DFT results

Task: estimate the DFT (r2SCAN) result for tetragonal Pd5 Sn1 Y1 (space group P4/mmm).
Answer: nearest neighbours (Pd–Sn) 2.65 Å and nearest neighbours (Y–Pd) 2.90 Å